Simulation summary

Q: What does DFT (PBEsol) give for CdCoTe2 in R3m (remark: not the ground state)?
A: The net spin moment is 0.48 μB/atom.

Q: What does HSE06 hybrid DFT give for CrTiSe$_2$ in P-3m1, No. 164?
A: The net spin moment is 1.00 μB/atom.

Q: What does DFT (PBE) give for a (11-20)-oriented CuCo surface in P-6m2, No. 187 (4.9 Å thick film)?
A: The net spin moment is 0.86 μB/atom.

Task: estimate the HSE06 hybrid DFT result for TiScLa$_2$O$_6$ in I4/m, No. 87.
Answer: net spin moment 0.10 μB/atom

Task: estimate the DFT (PBEsol) result for a (0001)-oriented Ni$_2$Fe$_3$ surface in R-3m, No. 166 (8.1 Å thick film).
Answer: net spin moment 1.92 μB/atom

Q: What does r2SCAN meta-GGA give for a slab cut parallel to the (001) plane of MnSr$_2$O$_4$ (≈12-Å-thick layer) (remark: not the ground state)?
A: The net spin moment is 0.43 μB/atom.

Q: What does r²SCAN+rVV10 give for a freestanding sheet of NiCdCl$_4$ in C2/m, No. 12 (2 ML)?
A: The net spin moment is 0.33 μB/atom.

Q: What does DFT (PBEsol) give for the (0001) surface of hexagonal Gd2O3 in P-3m1 (11.5 Å film)?
A: The net spin moment is 2.80 μB/atom.

Q: What does DFT (PBEsol) give for a slab cut parallel to the (110) plane of GaMn (approximately 9 Å thick, {100} in cubic notation)?
A: The net spin moment is 1.20 μB/atom.

Task: estimate the DFT (PBEsol) result for the (111) surface of GdPt3 in Pm-3m (9.4 Å film).
Answer: net spin moment 1.78 μB/atom

In experiments on PtNi (disordered, Fm-3m), the saturation moment per atom is 0.25 μB (disordered, vibrating sample magnetometer).
Task: estimate the DFT (PBE) result for PtNi in P-6m2, No. 187.
Answer: net spin moment 0.53 μB/atom

Q: What does DFT (PBEsol) give for a (110)-oriented NiO surface in Fm-3m, No. 225 (7.3 Å thick film) (remark: doubtful: the cells may be in different spin or electronic states, so their differences needn't come from the stated change)?
A: The net spin moment is 0.27 μB/atom.

Task: estimate the DFT (PBEsol) result for a (110)-oriented NiMoSi surface in F-43m, No. 216 (5.9 Å thick film).
Answer: net spin moment 0.19 μB/atom

Q: What does r2SCAN meta-GGA give for a (110)-oriented CsCl-type RhFe surface (6.3 Å thick film)?
A: The net spin moment is 2.17 μB/atom.

Task: estimate the HSE06 hybrid DFT result for Na4Ni2AlGaF14 in C2/m (remark: not the ground state).
Answer: net spin moment 0.18 μB/atom

Q: What does rVV10 give for the (110) surface of Co2FeAl in P4/mmm (8.1 Å film)?
A: The net spin moment is 1.22 μB/atom.